Computed values

## orthorhombic AuNi₂La₂ (Cmmm, orthorhombic)
PBEsol results
density of states within about 0.4 eV of the Fermi energy: 0.756 states/eV per atom
arithmetic mean of the Voigt and Reuss shear moduli: 22.74 GPa
polycrystalline Young's modulus (Hill): 62.72 GPa
polycrystalline Poisson's ratio ν (Hill average): 0.379

## tetragonal AlInMg (I4mm, tetragonal), neutral In-on-Mg antisite defect, supercell size: 27 atoms
PBEsol results
density of states within about 0.4 eV of the Fermi energy: 0.445 states/eV per atom

## hexagonal Ga₃Pd₂RhMg₃ (P-62m, hexagonal), neutral vacant Mg site, supercell size: 27 atoms
PBEsol results
density of states within about 0.4 eV of the Fermi energy: 0.419 states/eV per atom

## monoclinic Sn₂AuCu₂Ag (C2/c, monoclinic), Mg atom occupying an Ag lattice site, 1 of 6 replaced
optPBE-vdW results
density of states within about 0.4 eV of the Fermi energy: 0.339 states/eV per atom

## Mg3PtAl3Ge2 (P-62m), Si substituting for Ge, 1 in 6
MS-PBEl results
remark: doubtful
density of states within about 0.4 eV of the Fermi energy: 0.234 states/eV per atom

## trigonal Al₂Co₈NbTa (P3m1, trigonal), neutral vacant Al site (next to 3 Al, 12 Co and 1 Nb), supercell size: 36 atoms
r²SCAN results
density of states within about 0.4 eV of the Fermi energy: 0.950 states/eV per atom
spin polarization around the Fermi energy: -36.06 %
total magnetization of the cell: 38.01 Bohr magnetons
highest spin moment of any atom: 1.847 Bohr magnetons

## trigonal TlPdLa (P31m, trigonal), neutral N interstitial, supercell size: 27 atoms
r²SCAN results
density of states within about 0.4 eV of the Fermi energy: 0.610 states/eV per atom

## MoRuCoSi3 (R3m), W substituting for Mo (4-fold site), 1 in 6
optB88-vdW results
density of states within about 0.4 eV of the Fermi energy: 0.360 states/eV per atom

## tetragonal GaPdHf₄ (P4/mcc, tetragonal)
TASK results
density of states within about 0.4 eV of the Fermi energy: 0.857 states/eV per atom

## A15 Mo3Al (Pm-3n), Cr substituting for Al, 1 in 8
r2SCAN+rVV10 results
density of states within about 0.4 eV of the Fermi energy: 0.504 states/eV per atom
spin polarization around the Fermi energy: 14.45 %
total magnetization of the cell: 2.425 Bohr magnetons
highest spin moment of any atom: 2.435 Bohr magnetons

## orthorhombic ZnAgCu₅O₈ (Immm, orthorhombic)
LDA results
density of states within about 0.4 eV of the Fermi energy: 0.483 states/eV per atom

## monoclinic Al₇Ni₄Co₃ (Pm, monoclinic), neutral vacant Co site (site 2 of 3), supercell size: 28 atoms
r²SCAN results
density of states within about 0.4 eV of the Fermi energy: 0.494 states/eV per atom